Calculated properties

HSE06 hybrid DFT run on Ra2YMoO6 (Immm, #71) finished: largest sphere-integrated Mo moment magnitude = 0.52 μ_B
HSE06 hybrid DFT run on Ra2MnMoO6 (Fm-3m) finished: largest sphere-integrated Mn moment magnitude = 4.29 μ_B
HSE06 hybrid DFT run on BaSb(PO4)2 (P-3, #147) finished: largest sphere-integrated Sb moment magnitude = 0.19 μ_B
HSE06 hybrid DFT run on NaNb3Cl8 (R-3m, #166) finished: largest sphere-integrated Nb moment magnitude = 0.67 μ_B
HSE06 hybrid DFT run on SrCoF5 (C2/c) finished: largest sphere-integrated Co moment magnitude = 3.16 μ_B, largest sphere-integrated F moment magnitude = 0.15 μ_B
HSE06 hybrid DFT run on orthorhombic gersdorffite (NiAsS) finished: largest sphere-integrated Ni moment magnitude = 1.07 μ_B
HSE06 hybrid DFT run on C24H16Cu4N30 (P-1) finished: largest sphere-integrated Cu moment magnitude = 0.70 μ_B
HSE06 hybrid DFT run on KAg5Cl8 (P-1, #2) finished: largest sphere-integrated Ag moment magnitude = 0.31 μ_B, largest sphere-integrated Cl moment magnitude = 0.13 μ_B
HSE06 hybrid DFT run on Na2Ni(SeO3)2 (P-3) finished: largest sphere-integrated Ni moment magnitude = 1.74 μ_B
HSE06 hybrid DFT run on Sr7CaMn3Ti5O24 (Cm, #8) finished: largest sphere-integrated Mn moment magnitude = 2.58 μ_B
HSE06 hybrid DFT run on Cu3S2F2 (P2_1/c, #14) finished: largest sphere-integrated Cu moment magnitude = 0.65 μ_B
HSE06 hybrid DFT run on Li2HgMnBr6 (R3, #146) finished: largest sphere-integrated Mn moment magnitude = 4.54 μ_B